InGaZnO4 in a low-density amorphous state at 4.75 g/cm³, O atom (bonded to 1 In and 2 Ga at 1.83 to 2.16 Å), sample 3, generated by quenching, no defect introduced by r2SCAN with semicore states (remark: such values missed their lab check; a learned potential made the glass) => quadrupole coupling C_Q of ¹⁷O 5.95 MHz